Calculated properties

| crystal | symmetry | functional | result |
|---|---|---|---|
| TlTiWO5F | Ima2 | DFT (r2SCAN) | nearest neighbours (W–O) 1.79 Å; nearest neighbours (Ti–O) 1.80 Å; nearest neighbours (Ti–F) 1.99 Å; nearest neighbours (Tl–O) 2.71 Å |
| tetragonal In11Mg | P4/mmm | DFT (r2SCAN) | nearest neighbours (In–In) 3.18 Å; nearest neighbours (Mg–In) 3.18 Å |
| monoclinic UCrKO6 | P2_1/c | r2SCAN+U | nearest neighbours (Cr–O) 1.58 Å; nearest neighbours (U–O) 1.81 Å; nearest neighbours (K–O) 2.71 Å |
| rhombohedral HfCe4O10 | R-3m | DFT (r2SCAN) | nearest neighbours (Hf–O) 2.12 Å; nearest neighbours (Ce–O) 2.32 Å |
| orthorhombic Hg3K2Ge2Se8 | Aea2 | r2SCAN+rVV10 | nearest neighbours (Ge–Se) 2.31 Å; nearest neighbours (Hg–Se) 2.49 Å; nearest neighbours (K–Se) 3.29 Å |
| Sr2CePtO6 | P21/c | DFT (r2SCAN) | nearest neighbours (Pt–O) 2.02 Å; nearest neighbours (Ce–O) 2.21 Å; nearest neighbours (Sr–O) 2.55 Å |
| hexagonal WCa3N3 | P6_3/m | DFT (r2SCAN) | nearest neighbours (W–N) 1.86 Å; nearest neighbours (Ca–N) 2.45 Å |
| orthorhombic Rh2Sc7Te2 | Imm2 | DFT (r2SCAN) | nearest neighbours (Sc–Rh) 2.64 Å; nearest neighbours (Sc–Te) 2.94 Å |
| NaTl2GaI4 | P2/m | r2SCAN+rVV10 | nearest neighbours (Na–I) 3.23 Å; nearest neighbours (Ga–I) 3.26 Å; nearest neighbours (Tl–I) 3.45 Å |
| Ca6Ga2O | P21/c | DFT (r2SCAN) | nearest neighbours (Ca–O) 2.40 Å; nearest neighbours (Ca–Ga) 3.03 Å |
| cubic CoTcTiGe | F-43m | DFT (r2SCAN) | nearest neighbours (Tc–Ge) 2.57 Å; nearest neighbours (Ti–Co) 2.57 Å |
| Cs2NiVSe4 | C2/c | r2SCAN+rVV10 | nearest neighbours (V–Se) 2.30 Å; nearest neighbours (Ni–Se) 2.34 Å; nearest neighbours (Cs–Se) 3.54 Å |
| monoclinic BiLa6As2Te3 | C2/m | r2SCAN+rVV10 | nearest neighbours (La–As) 3.05 Å; nearest neighbours (La–Te) 3.20 Å; nearest neighbours (La–Bi) 3.21 Å |
| tetragonal Au2VNb2 | I4/mmm | DFT (r2SCAN) | nearest neighbours (Nb–V) 2.76 Å; nearest neighbours (Nb–Au) 2.81 Å |
| Ca6Ge2ON | Fm-3m | DFT (r2SCAN) | nearest neighbours (Ca–N) 2.35 Å; nearest neighbours (Ca–O) 2.39 Å; nearest neighbours (Ca–Ge) 3.36 Å |
| CsRbNpO4 | I4mm | DFT (r2SCAN) | nearest neighbours (Np–O) 1.90 Å; nearest neighbours (Rb–O) 3.02 Å; nearest neighbours (Cs–O) 3.04 Å |
| monoclinic C11H9AgCl4N2O2 | P2_1 | r2SCAN+rVV10 | nearest neighbours (C–H) 1.09 Å; nearest neighbours (C–O) 1.24 Å; nearest neighbours (C–N) 1.35 Å; nearest neighbours (C–C) 1.39 Å; nearest neighbours (C–Cl) 1.71 Å; nearest neighbours (Ag–C) 2.06 Å |
| orthorhombic Al2AgLa8 | Immm | DFT (r2SCAN) | nearest neighbours (La–La) 2.91 Å; nearest neighbours (La–Al) 3.33 Å; nearest neighbours (La–Ag) 3.34 Å |
| orthorhombic RhMgSr | Pnma | DFT (r2SCAN) | nearest neighbours (Mg–Rh) 2.71 Å; nearest neighbours (Sr–Rh) 3.12 Å |
| orthorhombic SrAgNaBr4 | Imma | r2SCAN+rVV10 | nearest neighbours (Ag–Br) 2.65 Å; nearest neighbours (Na–Br) 2.92 Å; nearest neighbours (Sr–Br) 3.01 Å |
| Mn3NiIr12 | P4/mmm | DFT (r2SCAN) | nearest neighbours (Ir–Ir) 2.68 Å; nearest neighbours (Mn–Ir) 2.68 Å; nearest neighbours (Ni–Ir) 2.68 Å |
| C10H12N2O10S2Zn | P21/c | r2SCAN+rVV10 | nearest neighbours (H–O) 0.97 Å; nearest neighbours (N–H) 1.03 Å; nearest neighbours (H–C) 1.08 Å; nearest neighbours (C–O) 1.28 Å; nearest neighbours (C–C) 1.36 Å; nearest neighbours (O–S) 1.45 Å |
| rhombohedral AuRb3Se2 | R-3c | r2SCAN+rVV10 | nearest neighbours (Au–Se) 2.43 Å; nearest neighbours (Rb–Se) 3.43 Å |
| rhombohedral Al3Au6Eu2 | R-3c | DFT (r2SCAN) | nearest neighbours (Au–Al) 2.58 Å; nearest neighbours (Eu–Au) 3.24 Å |
| orthorhombic PdY2La | Cmcm | DFT (r2SCAN) | nearest neighbours (Y–Pd) 2.90 Å; nearest neighbours (La–Pd) 3.05 Å |
| tetragonal AlMoP | I4mm | DFT (r2SCAN) | nearest neighbours (Mo–P) 2.52 Å; nearest neighbours (Mo–Al) 2.60 Å |
| rhombohedral TiTl3Sb3S8 | R-3m | r2SCAN+rVV10 | nearest neighbours (Ti–S) 2.49 Å; nearest neighbours (Sb–S) 2.72 Å; nearest neighbours (Tl–S) 3.10 Å |
| tetragonal Al2Ir2Mn2VTa | P-4m2 | DFT (r2SCAN) | nearest neighbours (Mn–Al) 2.56 Å; nearest neighbours (V–Mn) 2.56 Å; nearest neighbours (Ir–Al) 2.57 Å; nearest neighbours (V–Ir) 2.57 Å; nearest neighbours (Ta–Ir) 2.61 Å |
| monoclinic Ta2SrS6 | C2/m | r2SCAN+rVV10 | nearest neighbours (Ta–S) 2.26 Å; nearest neighbours (Sr–S) 2.93 Å |
| LaScPd5Si2 | P4/mmm | DFT (r2SCAN) | nearest neighbours (Si–Si) 2.27 Å; nearest neighbours (Pd–Si) 2.39 Å; nearest neighbours (La–Pd) 2.93 Å; nearest neighbours (Sc–Pd) 3.12 Å |
| rhombohedral PuCe3K3S8 | R-3m | r2SCAN+rVV10 | nearest neighbours (Pu–S) 2.77 Å; nearest neighbours (Ce–S) 2.83 Å; nearest neighbours (K–S) 3.20 Å |
| rhombohedral AuPt2Ru | R-3m | DFT (r2SCAN) | nearest neighbours (Ru–Pt) 2.69 Å; nearest neighbours (Au–Au) 2.78 Å |